compound & space group & system & theory & remark & result & observed \\
\hline
PtIr₂Cu₃ & #187 & (0001) in-plane biaxial strain of +2.25%, no out-of-plane cell relaxation & MACE-MPA-0 (machine-learned potential) & without LO-TO splitting & top zone-centre optical mode 194 cm⁻¹ & - \\
Na₂AsPS₄ & #1 & +2% axial strain along [001] at fixed cross-section & r2SCAN & - & ε(0) 7 & - \\
SnPbSeTe & #31 & - & LDA & - & atomic volume 29 Å³ per atom & - \\
Pb₃CdTe₄ & #47 & - & HSE06 & doubtful: the gap is so narrow that the bands may be crossed or inverted & calculated electronic band gap 0.1 eV & - \\
CdYSn₂ & #123 & - & HSE06 & without LO-TO splitting & top zone-centre optical mode 172 cm⁻¹ & - \\
WZnAl₂ & #119 & (001) in-plane biaxial strain of +2% & PBEsol & - & density of states N(E) averaged over approximately EF ± 0.2 eV 0.143 states/eV per atom; energy relative to the unstrained structure 12.57 meV atom⁻¹; mean in-plane stress (negative in compression) 6.707 GPa & - \\
VP & #109 & in the unit cell of WP & r2SCAN & - & lowest Γ-point phonon frequency excluding acoustic modes (imaginary reported as negative) 203.6 cm⁻¹ & - \\
MgCd₂Sn & #123 & - & r2SCAN & - & out-of-plane (c-axis) ρλ product 8.026 10⁻¹⁶ Ω m² & - \\
Mg2Be4S3Se3 & P3m1 & - & r2SCAN & - & density ρ 3.121 g/cc; average nearest-neighbor distance 2.190 angstrom; a 3.721 angstrom; c lattice constant 18.53 angstrom; ⟨dNN⟩ (Mg site, 4-fold coordination) 2.419 angstrom & - \\
emplectite CuBiS₂ & - & ε_[001] = -2.4%, uniaxial & HSE06 & - & calculated lowest direct band-gap energy E_dir 1.416 eV & unstrained CuBiS2 (Pnma): band gap 1.65 eV \\
Hf₄AuGaN₂ & #187 & - & PET-MAD-S 1.6 (machine-learned potential) & - & C44 91.45 GPa; Poisson's ratio (Hill) 0.261; longitudinal sound velocity vl (polycrystalline) 4.553 km/s; polycrystalline transverse sound velocity 2.589 km/s; elastic-constant Debye temperature TD 342.7 K & - \\
Bi2Ti4O11 & C2/m & -1% uniaxial strain along [010] & HSE06 & - & calculated lowest direct band-gap energy E_dir 4.065 eV; energy relative to the unstrained structure 0.949 meV atom⁻¹; longitudinal stress in uniaxial tension (+) or compression (−) -2.503 GPa & - \\
AgGaSe2O8 & C2/m & -2% biaxial strain in the (001) plane & r2SCAN & - & ε(0) 9 & - \\
Rb4KAgTe2H2 & I4/mmm & - & PBEsol & - & formation energy per atom -0.5 eV/atom & - \\
AuAlS2 & R-3m & - & PBEsol & - & effective mass of electrons 0.30 m₀ & - \\
MgBeZn₂Te₄ & #156 & - & HSE06 & - & calculated lowest direct band-gap energy E_dir 2.613 eV & - \\
ZrSnSe3Te & P3m1 & on the lattice of ZrPtSe3Te & r²SCAN+rVV10 & - & density of states N(E) averaged over approximately EF ± 0.2 eV 0.189 states/eV per atom & - \\
ScIn₃GaN₅ & #160 & - & r2SCAN & - & lowest Γ-point phonon frequency excluding acoustic modes (imaginary reported as negative) 51.90 cm⁻¹; lattice thermal conductivity at 300 K, averaged over x, y and z 42.42 W/m·K; κph(300 K) perpendicular to the c axis 52.10 W/m·K; average lattice thermal conductivity of the isotopically pure crystal at 300 K 42.98 W/m·K & - \\
La₂Pd₂PBiO₂ & #99 & external pressure of 5 GPa & PBEsol & - & density of states N(E) averaged over approximately EF ± 0.2 eV 0.443 states/eV per atom & - \\
In₂SbTe & #123 & - & HSE06 & - & formation energy per atom -0.2 eV/atom & - \\
CaZn₃SeTeS₂ & #25 & - & HSE06 & - & calculated electronic band gap 2.0 eV & - \\
Ge2As2Te5 & P-3m1 & -2.4% biaxial strain in the (10-10) plane & rVV10 & without LO-TO splitting & top zone-centre optical mode 178 cm⁻¹ & - \\
ScAl₄Sb₄P & #82 & - & PBEsol & - & C33 78.87 GPa; C44 20.84 GPa; ω_max(Γ) of the simulation cell 388.4 cm⁻¹; ScAl₄P₅–ScAl₄Sb₅ mixing energy (I4̄ endmembers as reference) 29.23 meV atom⁻¹; Poisson's ratio (Hill) 0.360; longitudinal sound velocity vl (polycrystalline) 4.448 km/s & - \\
GaAl₃Sb₄ & #160 & - & PBEsol & without LO-TO splitting & top zone-centre optical mode 324 cm⁻¹ & - \\
Co₈N & #225 & in the unit cell of Mn₈N & r2SCAN & - & net spin moment 1.7 μ_B/atom & - \\
KRbLi₂Cd₂O₄ & #8 & - & r2SCAN & - & density ρ 4.719 g/cc; average nearest-neighbor distance 2.247 angstrom; a 15.32 angstrom; lattice constant b 3.513 angstrom; c lattice constant 6.084 angstrom; interaxial angle β in the conventional cell 113.4 degrees & - \\
AgPd & #129 & 2:2 superlattice & PBEsol & - & atomic volume 16 Å³ per atom & - \\
MgZnO2 & P3m1 & 3 + 3 superlattice & HSE06 & - & calculated electronic band gap 3.2 eV & Mg0.5Zn0.5O (alloy): band gap 4.5 eV (film) \\
SrAg2Zn2 & I4/mmm & - & r2SCAN & - & density of states N(E) averaged over approximately EF ± 0.2 eV 0.430 states/eV per atom & - \\
PbZrO₃ & #11 & external pressure of 12 GPa & r2SCAN & - & ε(0) 24 & PbZrO3 (Pbam) at ambient pressure: static permittivity 110 \\
TiSnS₃Se & #6 & - & LDA & - & formation energy per atom -0.9 eV/atom & - \\
YCr₂SiP & #107 & - & r2SCAN & not the ground state & atomic volume 16 Å³ per atom & - \\